We ran r²SCAN molecular dynamics on the recoil ejection of GeBr from the surface of p(2×2)-reconstructed Ge(100) slab (initially adsorbate-free, tilted dimers) with Br added at a surface density of 1.6 nm⁻² (COM kick to GeBr along the outward normal, E<sub>recoil</sub> = 6.775 eV, 3 Ge-Ge bonds to slab, group's Ge at depth 2.18 Å from topmost atom, A<sub>cell</sub> = 1.28 nm², T = 0 K, one run) and found that its force pulling the GeBr back (at 20.48 fs) is 2.74 eV/Å, its force pulling the GeBr back (at 39.89 fs) is 3.14 eV/Å, its force pulling the GeBr back (at 61.03 fs) is 1.95 eV/Å, its force pulling the GeBr back (at 89.19 fs) is 1.54 eV/Å, its force pulling the GeBr back (at 120 fs) is 1.52 eV/Å and its force pulling the GeBr back (at 158.44 fs) is 1.07 eV/Å.